DFT results

According to r²SCAN+rVV10//rev-vdW-DF2, the reaction Pt(CH3)2(CO)2* → Pt(CH2)(CH3)(CO)2* + H* on Si-terminated PtSi(011) (axes b < a < c) precovered with 2.5 H per nm² (1.58 nm² cell) (remark: the same calculation in rev-vdW-DF2 missed its lab check on clean surfaces' barriers) has an energy of the activated complex relative to the reactant in the gas phase of -0.28 eV and a change in transition-state energy from the clean surface, with both energies relative to the gas of 0.76 eV.

At the transition-state theory on RPBE with r²SCAN+rVV10's prefactor level, Nb_1 on Ta(110) (remark: the same calculation in r2SCAN+rVV10 missed its lab check on barriers; functionals disagree on its spin) shows a Γ_hop per path in the easiest direction at 25 °C of 49000 s⁻¹, a Γ_hop per path in the easiest direction at 100 °C of 1.7e+06 s⁻¹, a Γ_hop per path in the easiest direction at 250 °C of 9.9e+07 s⁻¹ and a Γ_hop per path in the easiest direction at 400 °C of 9.4e+08 s⁻¹.

At the ωB97X-D3(BJ) level, the gas-phase abstraction Ni(Me-amd)2 + CH3 → Ni(CH3NC(CH3)NCH2)(Me-amd) + CH4 (Me-amd: N,N'-dimethylacetamidinate) shows a reacting C-H bond length in reactant 1 of 1.11 Å, a C-H Mayer BO (reacting bond, reactant 1) of 0.95, a net charge on the Ni atom in reactant 1 by Hirshfeld partitioning of 0.18 e and a net atomic charge on the first reactant's reaction-site C from Hirshfeld population analysis of -0.07 e.

According to harmonic transition-state theory on r²SCAN+rVV10//rev-vdW-DF2, MoF5* + H* → MoF4* + HF* on Mo/Si-terminated tetragonal MoSi2(110) (remark: the same calculation in rev-vdW-DF2 missed its lab check on barriers) has a log10 of the forward rate coefficient in s⁻¹ per surface site at 200 °C, for unit coverages of the reactants of -3.3, a log10 of the forward rate coefficient in s⁻¹ per surface site at 300 °C, for unit coverages of the reactants of -0.5, a log10 of the forward rate coefficient in s⁻¹ per surface site at 400 °C, for unit coverages of the reactants of 1.4 and a log10 of the site-normalized backward rate constant in s⁻¹ at unit coverages, 300 °C of 1.6.